DFT results

1. MoAu (Pm-3m): EAM (force field) cell volume per atom 16.6 Å^3/atom
2. Sc6As4TeS (C2/m): r2SCAN meta-GGA cell volume per atom 20.8 Å^3/atom